Simulation summary

* HCl-adsorbed anatase TiO<sub>2</sub>(101) (3.4 HCl/nm², initially bare), removal of one surface atom as H2O(g), surface unit cell of 1.16 nm²: r2SCAN+rVV10 (remark: not checked against measurements; an upper bound) removal energy (at the easiest site found, with any ligands taken from the surface) 1.49 eV
* mixed Cl/F-terminated Si(111), made from the one-Cl-per-top-Si-atom surface by replacing 7.8 Cl per nm² with F, removal of one surface atom as SiF(g), surface unit cell of 1.15 nm²: r2SCAN+rVV10 (remark: not checked against measurements; an upper bound) removal energy (at the easiest site found, with any ligands taken from the surface) 6.09 eV
* initially bare bixbyite In2O3(111), after adsorbing 6.8 HF per nm², removal of one surface atom as InF3(g), 1.78 nm² cell: rev-vdW-DF2//r2SCAN+rVV10 (remark: not checked against measurements; a rebuilt layer, which a real surface needn't reach; an upper bound) removal energy (at the easiest site found, with any ligands taken from the surface) 4.29 eV
* rearranged form of bare β-Ga2O3(010), after adsorbing 10.2 H per nm², removal of one surface atom as H2O(g), 1.37 nm² cell: RPBE//r2SCAN+rVV10 (remark: not checked against measurements; a rebuilt layer, which a real surface needn't reach; an upper bound) removal energy (at the easiest site found, with any ligands taken from the surface) 0.93 eV
* reconstruction of the clean β-phase Si<sub>3</sub>N<sub>4</sub> (0001) face, with 2.0 N removed per nm² and 3 F put in place of each, removal of one surface atom as SiF4(g), surface unit cell of 1.50 nm²: r2SCAN+rVV10 (remark: not checked against measurements; a rebuilt layer, which a real surface needn't reach; an upper bound) removal energy (at the easiest site found, with any ligands taken from the surface) 10.47 eV
* H adsorbed on clean Cu(111), coverage 13.7 nm⁻², removal of one surface atom as Cu(g), surface unit cell of 0.66 nm²: RPBE//r2SCAN+rVV10 (remark: not checked against measurements; an upper bound) removal energy (at the easiest site found, with any ligands taken from the surface) 3.69 eV
* H/AlN(10-10) with 19.4 H atoms nm⁻² adsorbed on the originally clean surface, removal of one surface atom as NH3(g), surface unit cell of 0.93 nm²: r2SCAN+rVV10 (remark: not checked against measurements; a rebuilt layer, which a real surface needn't reach; an upper bound) removal energy (at the easiest site found, with any ligands taken from the surface) 1.01 eV
* originally adsorbate-free amorphous InGaZnO<sub>4</sub> following an uptake of 7.7 HBr per nm², removal of one surface atom as InBr3(g), surface unit cell of 1.16 nm²: HSE06//r2SCAN+rVV10 (remark: not checked against measurements; a rebuilt layer, which a real surface needn't reach; an upper bound; one patch of a glass that a learned potential made) removal energy (at the easiest site found, with any ligands taken from the surface) 1.40 eV
* hydroxylated wurtzite ZnO(0001) with 5.6 bridging OH per nm², after replacing 5.5 OH per nm² by F, removal of one surface atom as ZnF2(g), surface unit cell of 1.08 nm²: r2SCAN+rVV10 (remark: not checked against measurements; an upper bound; the polar slab has an unscreened field) removal energy (at the easiest site found, with any ligands taken from the surface) 4.14 eV
* H adsorbed on clean Pt(111), coverage 11.2 nm⁻², removal of one surface atom as PtH(g), surface unit cell of 0.80 nm²: rev-vdW-DF2//r2SCAN+rVV10 (remark: not checked against measurements; an upper bound) removal energy (at the easiest site found, with any ligands taken from the surface) 5.27 eV
* 4H-SiC(0001), with one H on each top Si atom, after replacing 6.1 H per nm² by F, removal of one surface atom as CF4(g), 0.98 nm² cell: HSE06//r2SCAN+rVV10 (remark: not checked against measurements; an upper bound; on the hexagonally stacked one of this polytype's two terraces) removal energy (at the easiest site found, with any ligands taken from the surface) 15.71 eV
* hydroxylated monoclinic ZrO<sub>2</sub> (-111) surface with 4.5 bridging OH/nm², after uptake of 4.5 HCl/nm², removal of one surface atom as H2O(g), surface unit cell of 1.33 nm²: RPBE//r2SCAN+rVV10 (remark: not checked against measurements; a rebuilt layer, which a real surface needn't reach; an upper bound) removal energy (at the easiest site found, with any ligands taken from the surface) 0.50 eV
* initially clean α-Al<sub>2</sub>O<sub>3</sub>(0001) surface after adsorption of 15.3 HF molecules per nm², removal of one surface atom as H2O(g), surface unit cell of 1.37 nm²: r2SCAN+rVV10 (remark: not checked against measurements; a rebuilt layer, which a real surface needn't reach; an upper bound) removal energy (at the easiest site found, with any ligands taken from the surface) 2.76 eV
* F adsorbed on clean Ru(0001), coverage 15.9 nm⁻², removal of one surface atom as RuF5(g), surface unit cell of 0.76 nm²: RPBE//r2SCAN+rVV10 (remark: not checked against measurements; an upper bound) removal energy (at the easiest site found, with any ligands taken from the surface) 0.45 eV
* initially bare NiAl(110), after adsorbing 8.7 H per nm², removal of one surface atom as AlH3(g), 0.92 nm² cell: RPBE//r2SCAN+rVV10 (remark: not checked against measurements; an upper bound) removal energy (at the easiest site found, with any ligands taken from the surface) 3.60 eV
* initially clean, siloxane-terminated α-quartz SiO<sub>2</sub>(0001) surface after adsorption of 1.4 HBr molecules per nm², removal of one surface atom as H2O(g), surface unit cell of 1.44 nm²: HSE06//r2SCAN+rVV10 (remark: not checked against measurements; a rebuilt layer, which a real surface needn't reach; an upper bound) removal energy (at the easiest site found, with any ligands taken from the surface) 5.17 eV